Simulation summary

Crystal & Case & Functional & Result \\
\hline
Be + Xe system (two neutral atoms in free space) & lowest electronic state identified & scalar-relativistic r2SCAN & highest occupied orbital energy (0.9 Å apart) -2.52 eV; highest occupied orbital energy (1 Å apart) -2.47 eV; highest occupied orbital energy (1.1 Å apart) -2.43 eV; highest occupied orbital energy (1.2 Å apart) -3.21 eV; highest occupied orbital energy (1.3 Å apart) -3.23 eV; highest occupied orbital energy (1.4 Å apart) -3.24 eV \\
an isolated pair of neutral Sr and Re atoms & lowest electronic state found & scalar-relativistic r2SCAN & highest occupied orbital energy (0.35 Å apart) -3.54 eV; highest occupied orbital energy (0.4 Å apart) -3.75 eV; highest occupied orbital energy (0.45 Å apart) -4.60 eV; highest occupied orbital energy (0.5 Å apart) -4.54 eV; highest occupied orbital energy (0.6 Å apart) -3.89 eV; highest occupied orbital energy (0.7 Å apart) -3.86 eV \\